{"formula": "Al3Ti", "sg": "I4/mmm", "case": "antisite disorder, D022 structure, long-range order parameter 0.75, where 1 is ordered and 0 random, atoms at rest, averaged over directions", "xc": "LDA + Kubo-Greenwood on PBEsol geometries", "remark": "not checked against measurements", "ρ_res [uOhm cm]": 162}
{"formula": "gaseous BFCl⁺", "case": "singlet, cation of: chlorofluoroboron", "xc": "ωB97X-D3(BJ)", "interatomic distance d(B-F) [Å]": 1.236, "interatomic distance d(B-Cl) [Å]": 1.607, "θ_Cl-B-F [°]": 180}
{"formula": "amorphous InGaZnO4", "case": "In atom (bonded to 5 O; to 6 O without the defect; 2.34 Å from the defect) at an O vacancy (charge +2; the missing O was bonded to 2 In and 2 Zn; nearest metals Zn at 2.1 Å, In at 2.3 Å, In at 2.4 Å, Zn at 2.6 Å and Ga at 3.2 Å)", "xc": "HSE06 on r2SCAN geometries", "remark": "such values missed their lab check, which had only other elements; a learned potential made the glass", "QCC C_Q for In-115 [MHz]": -121}
{"formula": "amorphous In-Zn oxide (In:Zn = 1:1)", "case": "O atom (bonded to 2 In and 2 Zn; 3.64 Å from the defect) at an O vacancy holding two H (charge +2; as one H on metal and a hydroxyl; the missing O was bonded to 3 In and 1 Zn; nearest metals Zn at 1.9 Å, In at 2.2 Å, In at 2.2 Å, In at 2.7 Å and Zn at 3.3 Å)", "xc": "HSE06 on r2SCAN geometries", "remark": "such values missed their lab check; a learned potential made the glass; the structure isn't a minimum in HSE06", "oxygen-17 quadrupolar coupling C_Q [MHz]": -1.76}